* reaction [Pd(NH₃)(H₂O)₃]²⁺ + NH₃ ⇌ [Pd(NH₃)₂(H₂O)₂]²⁺ + H₂O in aqueous solution: ωB97M-V/SMD//B3LYP-D4 with 12 explicit outer waters plus a DLPNO-CCSD(T) correction found without them (remark: the same calculation in ωB97M-V/SMD missed its lab check; the method's mean absolute error on like measurements is 2.3 log units) binding constant expressed as log10 K at 25 °C 11.0
* the aqueous equilibrium [FeCl2(H2O)4] + Cl⁻ ⇌ [FeCl3(H2O)3]⁻ + H2O: PBE0-D3(BJ)/SMD//B3LYP-D4 with 12 explicit outer waters (remark: the same calculation in ωB97M-V/SMD missed its lab check; the method's mean absolute error on like measurements is 2.2 log units) binding constant expressed as log10 K at 25 °C -2.1
* Ga(HO₂)₂(H₂O)₄+ + HO₂- = Ga(HO₂)₃(H₂O)₂ + 2 H₂O (in aqueous solution), ligand, in any protonation state: peroxide: PBE0-D3(BJ)/SMD//B3LYP-D4 with no outer waters (remark: the same calculation in ωB97M-V/SMD missed its lab check; the method's mean absolute error on like measurements is 8.8 log units) binding constant expressed as log10 K at 25 °C 17.0
* aqueous-phase reaction [Sn(NH₃)₄]²⁺ + NH₃ → [Sn(NH₃)₅]²⁺: r²SCAN-D4/SMD//B3LYP-D4 with 12 explicit outer waters (remark: the same calculation in ωB97M-V/SMD missed its lab check; the method's mean absolute error on like measurements is 1.9 log units) binding constant expressed as log10 K at 25 °C 1.8
* the aqueous equilibrium [Cd(H2O)7]²⁺ + C6H4O2²⁻ ⇌ [Cd(C6H4O2)(H2O)3] + 4 H2O, ligand, in any protonation state: catecholate: r²SCAN-D4/SMD//B3LYP-D4 with 12 explicit outer waters (remark: the same calculation in ωB97M-V/SMD missed its lab check; the method's mean absolute error on like measurements is 1.9 log units) binding constant expressed as log10 K at 25 °C 10.7
* formation of [In(C₅HF₆O₂)(H₂O)₄]²⁺ and 2 H₂O from [In(H₂O)₆]³⁺ and C₅HF₆O₂⁻ in aqueous solution, ligand, in any protonation state: hexafluoroacetylacetonate: ωB97M-V/SMD//B3LYP-D4 with no outer waters (remark: this method missed its lab check; the method's mean absolute error on like measurements is 8.1 log units) binding constant expressed as log10 K at 25 °C 7.8, standard Gibbs free energy of reaction at 25 °C -44.4 kJ mol⁻¹
* formation of [MgCl(H₂O)₅]⁺ from [Mg(H₂O)₆]²⁺ and Cl⁻ in water with loss of H₂O: ωB97M-V/SMD//B3LYP-D4 with 12 explicit outer waters (remark: this method missed its lab check; the method's mean absolute error on like measurements is 1.8 log units) binding constant expressed as log10 K at 25 °C -1.8, standard Gibbs free energy of reaction at 25 °C 10.2 kJ mol⁻¹
* ligand exchange reaction [Fe(H₂O)₆]³⁺ + C₂H₂N₃⁻ → [Fe(C₂H₃N₃)(OH)(H₂O)₄]²⁺ + H₂O in water, ligand, in any protonation state: 1,2,3-triazole: ωB97M-V/SMD//B3LYP-D4 with no outer waters (remark: this method missed its lab check; the method's mean absolute error on like measurements is 8.1 log units) binding constant expressed as log10 K at 25 °C 21.6, standard Gibbs free energy of reaction at 25 °C -123.2 kJ mol⁻¹
* the aqueous equilibrium [Cu(H2O)6]²⁺ + HO2⁻ ⇌ [Cu(HO2)(H2O)4]⁺ + 2 H2O, ligand, in any protonation state: peroxide: r²SCAN-D4/SMD//B3LYP-D4 with 12 explicit outer waters (remark: the same calculation in ωB97M-V/SMD missed its lab check; the method's mean absolute error on like measurements is 1.9 log units) binding constant expressed as log10 K at 25 °C 9.4
* reaction [Cu(H₂O)₄]⁺ + C₄H₁₃N₃ ⇌ [Cu(C₄H₁₃N₃)(H₂O)]⁺ + 3 H₂O in water, ligand, in any protonation state: diethylenetriamine: ωB97M-V/SMD//B3LYP-D4 with 12 explicit outer waters (remark: this method missed its lab check; the method's mean absolute error on like measurements is 1.8 log units) binding constant expressed as log10 K at 25 °C 9.5, standard Gibbs free energy of reaction at 25 °C -54.3 kJ mol⁻¹
* formation of [MnF₂(H₂O)₄]⁺ from [MnF(H₂O)₅]²⁺ and F⁻ in water with loss of H₂O: ωB97M-V/SMD//B3LYP-D4 with no outer waters (remark: this method missed its lab check; the method's mean absolute error on like measurements is 8.1 log units) binding constant expressed as log10 K at 25 °C 25.1, standard Gibbs free energy of reaction at 25 °C -143.5 kJ mol⁻¹
* reaction of [IrCl₂(H₂O)₄]⁺ with Cl⁻ in water to give dissolved [IrCl₃(H₂O)₃] and H₂O: DLPNO-CCSD(T)/CBS//B3LYP-D4 plus ωB97M-V/SMD solvation with no outer waters (remark: the same calculation in ωB97M-V/SMD missed its lab check; the method's mean absolute error on like measurements is 9.5 log units) binding constant expressed as log10 K at 25 °C 14.2